[r²SCAN+D3(BJ)] orthorhombic HgSe [#62], nanosheet, 3 layers: E_vac − E_CBM = 4.59 eV
[PBEsol] ZrS2Br2, Cl_{Br} in a sheet, 3.57% Cl (remark: doubtful: the result may have an error that comes from the set-up or the analysis): E_vac − E_CBM = 4.58 eV
[r2SCAN] alpha-TeVO4 [P21/c], (001) surface, 6.0 Å film: E_vac − E_CBM = 3.85 eV
[LDA] monoclinic BaScAuS3 [#11], (010) surface plane, 3.9 Å film: E_vac − E_CBM = 2.94 eV
[HSE06+D3] orthorhombic ScTeI [#59], nanosheet, 2 layers: E_vac − E_CBM = 4.10 eV
[HSE06] orthorhombic LiFeO3 [#52], (100) surface plane, 9.5 Å film (remark: not the ground state): E_vac − E_CBM = 6.87 eV
[optB88-vdW] monoclinic WMoS2Te2 [#10], nanosheet, 2 layers: E_vac − E_CBM = 4.98 eV
[vdW-DF-C09] rhombohedral KOsF6 [#148], (11-20) surface plane, 3.8 Å film: E_vac − E_CBM = 5.75 eV
[HISS] Rb3NiO2, (100)-oriented film, about 9 Å thick, with Cs for the outermost Rb: E_vac − E_CBM = 1.09 eV
[WC] Tl2TeCl2Br4 [C2/m], (110) surface, 11.9 Å film: E_vac − E_CBM = 4.17 eV
[r2SCAN] trigonal Pb6Se5Te [#164], (10-10) surface plane, 3.8 Å film: E_vac − E_CBM = 3.62 eV
[HSE06] monoclinic MgCdTe2 [#12], (010) surface plane, 4.2 Å film: E_vac − E_CBM = 3.63 eV
[HISS] InGa2Al2Sb5 [Cm], (010) surface, 4.4 Å film: E_vac − E_CBM = 3.62 eV
[rVV10] triclinic ZrSe2Br2 [#2], nanosheet, 2 layers: E_vac − E_CBM = 4.59 eV
[HSE06] InAsS3, nanosheet: E_vac − E_CBM = 4.53 eV
[PBEsol] MgCd2Hg2Te5 [Imm2], (010) surface, 9.2 Å film: E_vac − E_CBM = 4.07 eV
[BLYP] trigonal BaTa2O6 [#162], (11-20) surface plane, 10.7 Å film: E_vac − E_CBM = 2.72 eV
[SG4] tetragonal CaZrV2O8 [#119], (100) surface plane, 10.5 Å film: E_vac − E_CBM = 4.65 eV
[HSE06] trigonal YAgSe2 [#164], (11-20) surface plane, 4.0 Å film: E_vac − E_CBM = 3.58 eV
[vdW-DF2] CdO [P63/m], (0001) surface, 3.7 Å film: E_vac − E_CBM = 4.98 eV
[r2SCAN] SnGeSe2 [P21/m], sheet, 1 layer: E_vac − E_CBM = 3.32 eV
[vdW-DF2] monoclinic NaAsS2 [#15], (001) surface plane, 8.2 Å film: E_vac − E_CBM = 4.19 eV
[HSE12s] CoCrO4 [Cmcm], (110) surface, 4.5 Å film (remark: doubtful: this k-mesh is coarse for a metal): E_vac − E_CBM = 5.51 eV
[r2SCAN] tetragonal AlHfNbO6 [#102], (100) surface plane, 7.0 Å film: E_vac − E_CBM = 4.90 eV
[r²SCAN+rVV10] O′3-type Na3SbCo2O6, (010) surface plane, 9.1 Å film: E_vac − E_CBM = 2.58 eV
[PBEsol] InSiS3, sheet: E_vac − E_CBM = 4.40 eV
[HSE06+D3(BJ)] triclinic BaV2F12 [#1], nanosheet, 1 layer: E_vac − E_CBM = 6.62 eV
[optB88-vdW] monoclinic AsS2 [#5], nanosheet, 1 layer: E_vac − E_CBM = 3.60 eV
[WC] monoclinic MgCdZn4O6 [#12], (100) surface plane, 13.0 Å film: E_vac − E_CBM = 4.51 eV
[HSE06+D3] monoclinic MgMoO4 [#15], nanosheet, 1 layer: E_vac − E_CBM = 4.30 eV
[HSE06] LaScNiS3 [P21/m], (010) surface, 7.5 Å film: E_vac − E_CBM = 3.38 eV
[HSE06] orthorhombic Sc2InN3 [#59], (100) surface plane, 9.6 Å film: E_vac − E_CBM = 3.42 eV